Computed values

At the r2SCAN level, AuPd₂Nb [Pm] shows an absorption cross section per particle volume (C_abs/V) for a small sphere immersed in water, 400 to 700 nm of 9.4 μm²/μm³ and an absorption cross section per particle volume (C_abs/V) for a small sphere immersed in water, 700 to 1350 nm of 3.1 μm²/μm³.
At the r2SCAN level, Ga₃IrCa [I4mm] shows an absorption cross section per particle volume (C_abs/V) for a small sphere immersed in water, 400 to 700 nm of 24 μm²/μm³ and an absorption cross section per particle volume (C_abs/V) for a small sphere immersed in water, 700 to 1350 nm of 3.8 μm²/μm³.
According to r2SCAN, Ni₂Ti₂Hf [P4/mbm] has an absorption cross section per particle volume (C_abs/V) for a small sphere immersed in water, 400 to 700 nm of 14 μm²/μm³ and an absorption cross section per particle volume (C_abs/V) for a small sphere immersed in water, 700 to 1350 nm of 3.9 μm²/μm³.
At the r2SCAN level, RuCo₂Sc₃ [P4/mmm] shows an absorption cross section per particle volume (C_abs/V) for a small sphere immersed in water, 400 to 700 nm of 13 μm²/μm³ and an absorption cross section per particle volume (C_abs/V) for a small sphere immersed in water, 700 to 1350 nm of 6.1 μm²/μm³.
At the r2SCAN level, Ga₂Zn₆La [P4/mmm] shows an absorption cross section per particle volume (C_abs/V) for a small sphere immersed in water, 400 to 700 nm of 9.6 μm²/μm³ and an absorption cross section per particle volume (C_abs/V) for a small sphere immersed in water, 700 to 1350 nm of 3.4 μm²/μm³.
At the r2SCAN level, RuV₇ [Im3̄m] shows an absorption cross section per particle volume (C_abs/V) for a small sphere immersed in water, 400 to 700 nm of 9.6 μm²/μm³ and an absorption cross section per particle volume (C_abs/V) for a small sphere immersed in water, 700 to 1350 nm of 4.5 μm²/μm³.
At the r2SCAN level, InAu₅Sb [P4/mmm] shows an absorption cross section per particle volume (C_abs/V) for a small sphere immersed in water, 400 to 700 nm of 20 μm²/μm³ and an absorption cross section per particle volume (C_abs/V) for a small sphere immersed in water, 700 to 1350 nm of 2.0 μm²/μm³.
According to r2SCAN, Sn₄Cu₄Sr₃ [Immm] has an absorption cross section per particle volume (C_abs/V) for a small sphere immersed in water, 400 to 700 nm of 22 μm²/μm³ and an absorption cross section per particle volume (C_abs/V) for a small sphere immersed in water, 700 to 1350 nm of 9.0 μm²/μm³.
According to r2SCAN, Mg2PdAu [P4/mmm] has an absorption cross section per particle volume (C_abs/V) for a small sphere immersed in water, 400 to 700 nm of 24 μm²/μm³ and an absorption cross section per particle volume (C_abs/V) for a small sphere immersed in water, 700 to 1350 nm of 1.9 μm²/μm³.
According to r2SCAN, SnAg₄Sb [P4mm] has an absorption cross section per particle volume (C_abs/V) for a small sphere immersed in water, 400 to 700 nm of 16 μm²/μm³ and an absorption cross section per particle volume (C_abs/V) for a small sphere immersed in water, 700 to 1350 nm of 3.9 μm²/μm³.
According to r2SCAN, La3Ir2Ge4 [C2/m] has an absorption cross section per particle volume (C_abs/V) for a small sphere immersed in water, 400 to 700 nm of 15 μm²/μm³ and an absorption cross section per particle volume (C_abs/V) for a small sphere immersed in water, 700 to 1350 nm of 5.5 μm²/μm³.
At the r2SCAN level, Nb₄SiC₂S [P6̄m2] shows an absorption cross section per particle volume (C_abs/V) for a small sphere immersed in water, 400 to 700 nm of 16 μm²/μm³ and an absorption cross section per particle volume (C_abs/V) for a small sphere immersed in water, 700 to 1350 nm of 3.7 μm²/μm³.
At the r2SCAN level, AuNaP [C2/m] shows an absorption cross section per particle volume (C_abs/V) for a small sphere immersed in water, 400 to 700 nm of 14 μm²/μm³ and an absorption cross section per particle volume (C_abs/V) for a small sphere immersed in water, 700 to 1350 nm of 3.5 μm²/μm³.
At the r2SCAN level, Ga₄RhSc₅ [P4/mmm] shows an absorption cross section per particle volume (C_abs/V) for a small sphere immersed in water, 400 to 700 nm of 15 μm²/μm³ and an absorption cross section per particle volume (C_abs/V) for a small sphere immersed in water, 700 to 1350 nm of 3.5 μm²/μm³.
At the r2SCAN level, AlAu₃Ag₂ [Cmmm] shows an absorption cross section per particle volume (C_abs/V) for a small sphere immersed in water, 400 to 700 nm of 24 μm²/μm³ and an absorption cross section per particle volume (C_abs/V) for a small sphere immersed in water, 700 to 1350 nm of 1.7 μm²/μm³.
According to r2SCAN, CrMoTa₄ [P4/mmm] has an absorption cross section per particle volume (C_abs/V) for a small sphere immersed in water, 400 to 700 nm of 11 μm²/μm³ and an absorption cross section per particle volume (C_abs/V) for a small sphere immersed in water, 700 to 1350 nm of 5.2 μm²/μm³.
According to r2SCAN, AlNiFeMn [F4̄3m] has an absorption cross section per particle volume (C_abs/V) for a small sphere immersed in water, 400 to 700 nm of 12 μm²/μm³ and an absorption cross section per particle volume (C_abs/V) for a small sphere immersed in water, 700 to 1350 nm of 4.7 μm²/μm³.
According to r2SCAN, Sr2CuAu4Sn3 [P-4m2] has an absorption cross section per particle volume (C_abs/V) for a small sphere immersed in water, 400 to 700 nm of 22 μm²/μm³ and an absorption cross section per particle volume (C_abs/V) for a small sphere immersed in water, 700 to 1350 nm of 6.8 μm²/μm³.
At the r2SCAN level, Rh₃CaSi₂ [P6/mmm] shows an absorption cross section per particle volume (C_abs/V) for a small sphere immersed in water, 400 to 700 nm of 23 μm²/μm³ and an absorption cross section per particle volume (C_abs/V) for a small sphere immersed in water, 700 to 1350 nm of 3.6 μm²/μm³.
According to r2SCAN+rVV10, C8H4CuN4NiS4 [P42/mmc] has an absorption cross section per particle volume (C_abs/V) for a small sphere immersed in water, 400 to 700 nm of 4.5 μm²/μm³ and an absorption cross section per particle volume (C_abs/V) for a small sphere immersed in water, 700 to 1350 nm of 2.7 μm²/μm³.
According to r2SCAN, Hf4NbIr3 [I4/mmm] has an absorption cross section per particle volume (C_abs/V) for a small sphere immersed in water, 400 to 700 nm of 11 μm²/μm³ and an absorption cross section per particle volume (C_abs/V) for a small sphere immersed in water, 700 to 1350 nm of 4.2 μm²/μm³.
At the r2SCAN level, Sc3Pd2Zn3 [P-62m] shows an absorption cross section per particle volume (C_abs/V) for a small sphere immersed in water, 400 to 700 nm of 22 μm²/μm³ and an absorption cross section per particle volume (C_abs/V) for a small sphere immersed in water, 700 to 1350 nm of 4.8 μm²/μm³.
According to r2SCAN, TiNb2Rh9 [P4/mmm] has an absorption cross section per particle volume (C_abs/V) for a small sphere immersed in water, 400 to 700 nm of 5.8 μm²/μm³ and an absorption cross section per particle volume (C_abs/V) for a small sphere immersed in water, 700 to 1350 nm of 2.7 μm²/μm³.
According to r2SCAN, L10 InMg has an absorption cross section per particle volume (C_abs/V) for a small sphere immersed in water, 400 to 700 nm of 5.5 μm²/μm³ and an absorption cross section per particle volume (C_abs/V) for a small sphere immersed in water, 700 to 1350 nm of 3.0 μm²/μm³.
According to r2SCAN, TbAl3 [R-3m] has an absorption cross section per particle volume (C_abs/V) for a small sphere immersed in water, 400 to 700 nm of 10 μm²/μm³ and an absorption cross section per particle volume (C_abs/V) for a small sphere immersed in water, 700 to 1350 nm of 4.1 μm²/μm³.
At the r2SCAN level, Zn₃RhBa [C2/m] shows an absorption cross section per particle volume (C_abs/V) for a small sphere immersed in water, 400 to 700 nm of 27 μm²/μm³ and an absorption cross section per particle volume (C_abs/V) for a small sphere immersed in water, 700 to 1350 nm of 6.6 μm²/μm³.
At the r2SCAN level, PtRhYCa [P4mm] shows an absorption cross section per particle volume (C_abs/V) for a small sphere immersed in water, 400 to 700 nm of 30 μm²/μm³ and an absorption cross section per particle volume (C_abs/V) for a small sphere immersed in water, 700 to 1350 nm of 4.1 μm²/μm³.
According to r2SCAN, orthorhombic CoTe2 [Pnnm] has an absorption cross section per particle volume (C_abs/V) for a small sphere immersed in water, 400 to 700 nm of 12 μm²/μm³ and an absorption cross section per particle volume (C_abs/V) for a small sphere immersed in water, 700 to 1350 nm of 7.0 μm²/μm³.
According to r2SCAN, Pt₃Sc₂Sr [P4/mmm] has an absorption cross section per particle volume (C_abs/V) for a small sphere immersed in water, 400 to 700 nm of 30 μm²/μm³ and an absorption cross section per particle volume (C_abs/V) for a small sphere immersed in water, 700 to 1350 nm of 5.4 μm²/μm³.
According to r2SCAN, Pd4Pt5Ga4 [I4/m] has an absorption cross section per particle volume (C_abs/V) for a small sphere immersed in water, 400 to 700 nm of 18 μm²/μm³ and an absorption cross section per particle volume (C_abs/V) for a small sphere immersed in water, 700 to 1350 nm of 4.4 μm²/μm³.
At the r2SCAN level, Li₇Ge₂ [Cmmm] shows an absorption cross section per particle volume (C_abs/V) for a small sphere immersed in water, 400 to 700 nm of 15 μm²/μm³ and an absorption cross section per particle volume (C_abs/V) for a small sphere immersed in water, 700 to 1350 nm of 4.6 μm²/μm³.
According to r2SCAN, Ga₃Pt₄RhLa₂ [P4̄m2] has an absorption cross section per particle volume (C_abs/V) for a small sphere immersed in water, 400 to 700 nm of 19 μm²/μm³ and an absorption cross section per particle volume (C_abs/V) for a small sphere immersed in water, 700 to 1350 nm of 5.2 μm²/μm³.